Simulation summary

trigonal In₂MoO₆ (space group P321) was studied in r2SCAN+rVV10, where its shear elastic modulus equals 60 GPa and its elastic modulus equals 161 GPa.
hexagonal Pd₂PoSb (space group P-6m2) was studied in r2SCAN+rVV10, where its shear elastic modulus equals 27 GPa and its elastic modulus equals 75 GPa.
Within r2SCAN, monoclinic AsGeLa₄Te₂ (space group P2/m) is found to have a shear elastic modulus of 35 GPa and an elastic modulus of 88 GPa.
Within r2SCAN, hexagonal AgPbY (space group P-62m) is found to have a shear elastic modulus of 36 GPa and an elastic modulus of 92 GPa.
Within r2SCAN, Sc6Al2N (space group Fm-3m) is found to have a shear elastic modulus of 54 GPa and an elastic modulus of 134 GPa.
Within r2SCAN+rVV10, orthorhombic Bi₆Ca₄O₁₃ (space group Amm2) is found to have a shear elastic modulus of 30 GPa and an elastic modulus of 79 GPa.
BiTiNbO6 (space group Pna21) was studied in r2SCAN+rVV10, where its shear elastic modulus equals 81 GPa and its elastic modulus equals 208 GPa.
tetragonal As₄GeHg₂Si (space group I-4) was studied in r2SCAN, where its shear elastic modulus equals 33 GPa and its elastic modulus equals 84 GPa.